Computed values

crystal, case, functional, remark, result
Si(110) with adsorbed H covering the rest of the surface, "band of the Si-H stretch of SiH bonded to three Si (one mode per cell) at the reacting site after the step SiH2CH3* → SiH* + CH4(g) (at two bonded surface atoms (Si-SiH2CH3 and Si-H)), in-plane cell area of 1.3 nm²", DFT (PBEsol), the product may have lower forms, mean internuclear distance r of the bonds taking part in the stretch 1.507 Å
amorphous SiO₂ with 4.1 OH/nm², "band of the Si-O stretch of OH bonded to Si (mixed with the motion of the slab's own bonds; the lower in wavenumber of 2 such; one mode per cell) at the reacting site before the step O-H* + Si(nPr)Cl3 → O-Si(nPr)Cl2* + HCl, in-plane cell area of 1.5 nm²", rev-vdW-DF2, "one small patch, and a learned potential made the glass", mean internuclear distance r of the bonds taking part in the stretch 1.649 Å
(0001) face of beta-Si₃N₄ carrying 6.0 NH₂ sites and 6.0 NH sites per nm², "band of the antisymmetric Mo-F stretch of F bonded to Mo (mixed with the wag of NH2 bonded to Si; motion of the slab's own bonds; 5 modes per cell) at the reacting site before the step N-MoF5* + NH3 → N-MoF4(NH2)* + HF (earlier: MoF6 binds at N-H and loses F as HF; one surface proton had also moved), in-plane cell area of 1.5 nm²", r2SCAN+rVV10, -, mean internuclear distance r of the bonds taking part in the stretch 1.901 Å; Cartesian harmonic force constant k coupling the two atoms along their bond 16.9 eV/Å²
"Ge(100)-(2×1) with coadsorbed OH and H (one pair per dimer, all OH along one edge of the dimer row)", "band of the Hf-N stretch of N bonded to two C and Hf (mixed with the rock of CH3 bonded to N; skeletal bend at N bonded to two C and Hf; the 2nd highest in wavenumber of 3 such; one mode per cell) at the reacting site after the step O-H* + Hf(NEtMe)4 → O-Hf(NEtMe)3* + HNEtMe, in-plane cell area of 1.3 nm²", rev-vdW-DF2, the product may have lower forms, mean internuclear distance r of the bonds taking part in the stretch 2.060 Å
amorphous Al2O3 with 7.2 OH per nm², "band of the O-H stretch of hydrogen-bonded OH bonded to three Al (one mode per cell), 1.1 nm² cell", r2SCAN+rVV10, "one small patch, and a learned potential made the glass", mean internuclear distance r of the bonds taking part in the stretch 1.053 Å; Cartesian harmonic force constant k coupling the two atoms along their bond 17.3 eV/Å²; HB length (H...O) 1.47 Å
hydroxylated monoclinic HfO₂(1̄11) slab carrying 2.3 bridging and 2.3 terminal OH groups per square nanometer, "band of the symmetric C-H stretch of CH3 bonded to O (3 modes per cell) at the reacting site after the step O-H* + Hf(OMe)4 → O-Hf(OMe)3* + MeOH, in-plane cell area of 1.3 nm²", rev-vdW-DF2, the product may have lower forms, mean internuclear distance r of the bonds taking part in the stretch 1.103 Å